First-principles data

Ca2Mg2CuP3 (calcium magnesium copper phosphide) (No. 194) by HSE06 + spin-orbit coupling → undoped thermopower at 600 K with ∇T along a 30 uV/K, undoped thermopower at 900 K with ∇T along a 38 uV/K
beta-SnS (Cmcm) by r2SCAN + spin-orbit coupling (remark: The undoped crystal's own electrons and holes change the coefficient by 10 μV/K or more up to 10¹⁸ per cm³ at 600 K and up to 10¹⁹ at 900 K, and the second set's often at heavier doping and lower temperature too. Those values hang on the gap, and on giving electrons and holes the same relaxation time. r2SCAN usually makes a gap too narrow. HSE06 gives these bands a gap of 0.55 eV) → intrinsic Scc(300 K) 596 uV/K, intrinsic Scc(600 K) 388 uV/K, intrinsic Scc(900 K) 317 uV/K
Cu2HgSnTe4 (I-42m) by HSE06 + spin-orbit coupling → intrinsic Seebeck coefficient at room temperature -128 uV/K, intrinsic Seebeck coefficient at 600 K -110 uV/K, intrinsic Seebeck coefficient at 900 K -88 uV/K
SmPdAs (samarium palladium arsenide) (No. 186) by r2SCAN + spin-orbit coupling (remark: The undoped crystal's own electrons and holes change the coefficient by 10 μV/K or more up to 10²⁰ per cm³ at 300 K, up to 10²⁰ at 600 K and up to 10²¹ at 900 K, and the second set's often at heavier doping and lower temperature too. Those values, of which some even have their sign reversed, hang on the overlap, and on giving electrons and holes the same relaxation time. r2SCAN can close a real gap. In the DFT code and without spin-orbit coupling, HSE06 gives these bands no gap) → undoped thermopower at room temperature with ∇T along a -7 uV/K, undoped thermopower at 600 K with ∇T along a 2 uV/K, undoped thermopower at 900 K with ∇T along a 12 uV/K, intrinsic Scc(300 K) -46 uV/K, intrinsic Scc(600 K) -85 uV/K, intrinsic Scc(900 K) -106 uV/K
intermetallic YMgTl (No. 189) by r2SCAN + spin-orbit coupling (remark: The undoped crystal's own electrons and holes change the coefficient by 10 μV/K or more up to 10²⁰ per cm³ at 300 K, up to 10²⁰ at 600 K and up to 10²¹ at 900 K, and the second set's often at heavier doping and lower temperature too. Those values, of which some even have their sign reversed, hang on the overlap, and on giving electrons and holes the same relaxation time. r2SCAN can close a real gap. HSE06 gives these bands no gap) → intrinsic Seebeck coefficient at room temperature -27 uV/K, intrinsic Seebeck coefficient at 600 K -35 uV/K, intrinsic Seebeck coefficient at 900 K -26 uV/K
Ba3Zn2As4 (C2/m) by HSE06 + spin-orbit coupling → Seebeck coefficient α (undoped, direction of maximum σ, T = 300 K) -46 uV/K, Seebeck coefficient α (undoped, direction of maximum σ, T = 600 K) -57 uV/K, Seebeck coefficient α (undoped, direction of maximum σ, T = 900 K) -63 uV/K, intrinsic S at room temperature along the principal axis with the second-largest σ 39 uV/K, intrinsic S at T = 600 K along the principal axis with the second-largest σ 44 uV/K, intrinsic S at T = 900 K along the principal axis with the second-largest σ 41 uV/K
CaPdTe (P63/mmc) by HSE06 + spin-orbit coupling → intrinsic Seebeck coefficient at room temperature -34 uV/K, intrinsic Seebeck coefficient at 600 K 2 uV/K, intrinsic Seebeck coefficient at 900 K 58 uV/K
BaAg2GeSe2S2 (No. 5) by HSE06 + spin-orbit coupling → intrinsic Seebeck coefficient at 600 K -155 uV/K, intrinsic Seebeck coefficient at 900 K -92 uV/K